Simulation summary

compound, system, method, remark, result
a 4-atom Pt cluster on bare RuO2(110), "lowest form found, unreacted with the surface", DFT (PBEsol), the same calculation in r2SCAN+rVV10 missed its lab check; the slab's magnetism may be an artefact, "energy gain per atom on clustering of isolated adatoms (positive if clustering is favourable) 1.27 eV; energy required to detach a single atom from the cluster onto the bare surface as an isolated adatom 2.07 eV; E_f/atom, referenced to the bulk metal 1.47 eV; fragmentation energy into adsorbed clusters of 2 and 2 atoms 1.77 eV"
"a 3-atom Ru cluster on fluorinated α-Al2O3(0001), with 15.3 bridging F per nm²", "lowest form found, unreacted with the surface", DFT (PBEsol), the same calculation in r2SCAN+rVV10 missed its lab check; a lower structure may have been missed, "energy gain per atom on clustering of isolated adatoms (positive if clustering is favourable) 3.00 eV; energy required to detach a single atom from the cluster onto the bare surface as an isolated adatom 4.53 eV; E_f/atom, referenced to the bulk metal 4.75 eV; per-atom atomisation energy of the adsorbed cluster into gas-phase atoms, leaving the clean slab 3.02 eV"
In4 cluster on Rh(111), "lowest form found, unreacted with the surface", r²SCAN+rVV10, this method missed its lab check; the slab's magnetism may be an artefact, "energy gain per atom on clustering of isolated adatoms (positive if clustering is favourable) 0.09 eV; energy required to detach a single atom from the cluster onto the bare surface as an isolated adatom 0.17 eV; per-atom atomisation energy of the adsorbed cluster into gas-phase atoms, leaving the clean slab 3.81 eV; fragmentation energy into adsorbed clusters of 2 and 2 atoms 0.22 eV"
Cu_6 cluster on the clean GaAs(110) surface, "lowest form found, unreacted with the surface", rev-vdW-DF2, "the same calculation in r2SCAN+rVV10 missed its lab check; an atom lies within the surface; the intact adatom is only metastable; a larger cell may hold a lower, longer shape; rests on an intact structure that is metastable against reacting with the surface", energy gain per atom on clustering of isolated adatoms (positive if clustering is favourable) 0.69 eV
"a 4-atom Sn cluster on bare Ge(100), with buckled dimers (p(2×2))", "lowest form found, unreacted with the surface", DFT (PBEsol), the same calculation in r2SCAN+rVV10 missed its lab check; the flat form isn't level, energy gain per atom on clustering of isolated adatoms (positive if clustering is favourable) 0.39 eV; energy required to detach a single atom from the cluster onto the bare surface as an isolated adatom 0.42 eV; fragmentation energy into adsorbed clusters of 2 and 2 atoms 0.11 eV
"a 2-atom Mo cluster on bare Si(100), with buckled dimers (p(2×2))", "lowest form found, unreacted with the surface", rev-vdW-DF2, the same calculation in r2SCAN+rVV10 missed its lab check; may include a change of the surface itself; the intact adatom is only metastable; rests on an intact structure that is metastable against reacting with the surface, energy gain per atom on clustering of isolated adatoms (positive if clustering is favourable) 0.12 eV; energy required to detach a single atom from the cluster onto the bare surface as an isolated adatom 0.24 eV
a 5-atom Ti cluster on bare monoclinic HfO2(-111), "lowest form found, unreacted with the surface", r²SCAN+rVV10, this method missed its lab check; rests on an intact structure that is metastable against reacting with the surface; the flat form isn't level, energy gain per atom on clustering of isolated adatoms (positive if clustering is favourable) 0.87 eV; energy required to detach a single atom from the cluster onto the bare surface as an isolated adatom 1.04 eV; fragmentation energy into adsorbed clusters of 3 and 2 atoms 1.33 eV
a 6-atom Co cluster on α-cristobalite SiO2(101) with 4.9 NH2 per nm², "lowest form found, unreacted with the surface", rev-vdW-DF2, "the same calculation in r2SCAN+rVV10 missed its lab check; may include a change of the surface itself; a cluster changed between flat and heaped in this method; the surface is metastable, as it has a lower form; the flat form isn't level", "energy gain per atom on clustering of isolated adatoms (positive if clustering is favourable) 1.25 eV; energy required to detach a single atom from the cluster onto the bare surface as an isolated adatom 2.53 eV; E_f/atom, referenced to the bulk metal 2.09 eV; per-atom atomisation energy of the adsorbed cluster into gas-phase atoms, leaving the clean slab 3.08 eV; fragmentation energy into adsorbed clusters of 3 and 3 atoms 3.88 eV"